{"compound": "monoclinic Ga2O3", "system": "complex of titanium at the gallium position and lithium at the gallium position (Ti_Ga–Li_Ga), charge +2, spin 3/2, on the Ga site with 4 O at a mean 1.84 Å and the Ga site with 6 O at a mean 2.00 Å, about Cs symmetry, nucleus: Li with 4 O at 1.84 to 1.93 Å, part of the defect, 1.93 Å from the atom with the most spin", "method": "PBEsol on HSE06 geometries", "remark": "the ground state is unsure", "contact hyperfine coupling to the lithium-7 nucleus [MHz]": -2.70, "⁷Li dipolar hyperfine coupling T (A∥ = a_iso + 2T) [MHz]": -0.62, "C_Q(⁷Li) [MHz]": 0.06, "integrated spin magnetization in the atom's Voronoi volume [electrons]": -0.007}
{"compound": "alpha-quartz SiO2", "space_group": "P3_221", "system": "complex of a lithium interstitial defect and nitrogen at the oxygen position (Li_i–N_O), charge +1, spin 1/2, about C1 symmetry, nucleus: Li with 3 O at 1.94 to 1.98 Å, 1 N at 2.00 Å and 2 Si at 2.58 Å, part of the defect, 2.0 Å from the atom with the most spin", "method": "DD-PBE0 on HSE06 geometries", "contact hyperfine coupling to the lithium-7 nucleus [MHz]": -3.79, "⁷Li dipolar hyperfine coupling T (A∥ = a_iso + 2T) [MHz]": 2.68, "C_Q(⁷Li) [MHz]": -0.09, "integrated spin magnetization in the atom's Voronoi volume [electrons]": 0.002}
{"compound": "Si", "system": "complex of a lithium interstitial defect and the vacancy (Li_i–Va_Si), charge +1, spin 1, about C3v symmetry, nucleus: Li with 3 Si at 2.48 to 2.49 Å, part of the defect, 2.48 Å from the atom with the most spin", "method": "DD-PBE0 on HSE06 geometries", "contact hyperfine coupling to the lithium-7 nucleus [MHz]": 16.2, "⁷Li dipolar hyperfine coupling T (A∥ = a_iso + 2T) [MHz]": -2.25, "C_Q(⁷Li) [MHz]": -0.13, "integrated spin magnetization in the atom's Voronoi volume [electrons]": 0.274}
{"compound": "MgO", "space_group": "Fm-3m", "system": "Li on Mg's site next to Na on Mg's site, charge -1, spin 1/2, about Cs symmetry, nucleus: Li with 5 O at 1.98 to 2.20 Å, part of the defect, 2.42 Å from the atom with the most spin", "method": "HSE06 hybrid DFT", "remark": "HSE06, which gave the structure, may spread the hole too far", "contact hyperfine coupling to the lithium-7 nucleus [MHz]": -3.58, "⁷Li dipolar hyperfine coupling T (A∥ = a_iso + 2T) [MHz]": 1.71, "C_Q(⁷Li) [MHz]": -0.05, "integrated spin magnetization in the atom's Voronoi volume [electrons]": 0.000}
{"compound": "AlN", "system": "complex of titanium at the aluminum position and lithium at the aluminum position (Ti_Al–Li_Al), charge -2, spin 1/2, about Cs symmetry, nucleus: Li with 4 N at 1.99 to 2.08 Å, part of the defect, 2.9 Å from the atom with the most spin", "method": "PBEsol on HSE06 geometries", "contact hyperfine coupling to the lithium-7 nucleus [MHz]": -0.29, "⁷Li dipolar hyperfine coupling T (A∥ = a_iso + 2T) [MHz]": 1.11, "C_Q(⁷Li) [MHz]": -0.13, "integrated spin magnetization in the atom's Voronoi volume [electrons]": 0.006}
{"compound": "InGaZnO4", "space_group": "P2/m", "system": "complex of lithium at the zinc position and lithium at the zinc position (Li_Zn–Li_Zn), Ga and Zn ordered in rows, charge -1, spin 1/2, about Cs symmetry, nucleus: Li with 4 O at 1.95 to 2.01 Å, part of the defect, 2.01 Å from the atom with the most spin, mean of 2 alike", "method": "DD-PBE0 on HSE06 geometries", "contact hyperfine coupling to the lithium-7 nucleus [MHz]": -3.15, "⁷Li dipolar hyperfine coupling T (A∥ = a_iso + 2T) [MHz]": 2.72, "C_Q(⁷Li) [MHz]": -0.10, "integrated spin magnetization in the atom's Voronoi volume [electrons]": -0.005}